| Formula | Space group | System | Functional | DOS at EF [per eV per atom] |
|---|---|---|---|---|
| B4Co2Ta2W | C2/m, No. 12 | - | GGA-PBE | 0.53 |
| MnH2 (manganese dihydride) | I4/mmm, No. 139 | - | r2SCAN meta-GGA | 0.178 |
| HfNi6Ti | P4/mmm, No. 123 | - | r2SCAN meta-GGA | 0.17 |
| CsTc3Te3 | P6_3/m, No. 176 | - | r2SCAN+rVV10 | 0.29 |
| ZrNTe | P4/nmm | - | r2SCAN+rVV10 | 0.254 |
| La3O12V4 | Pmmm, No. 47 | non-spin-polarized | GGA-PBE | 0.429 |
| BC2U2 | I4/mmm, No. 139 | - | r2SCAN meta-GGA | 0.67 |
| PaPtSi | P6_3/mmc, No. 194 | - | r2SCAN meta-GGA | 1.012 |